Task: estimate the r2SCAN+rVV10 result for monoclinic P21/c HfO2 with 6.25% cation-site Eu doping and 1.56% of O sites vacant for charge compensation (fully relaxed, single Hf30Eu2O63 SQS).
Answer: Eu effective coordination number 6.8, d_mean(Eu), bond length 2.300 Å, Hf effective coordination number 6.6, d_mean(Hf), bond length 2.123 Å, O effective coordination number 3.4 and d_mean(O), bond length 2.131 Å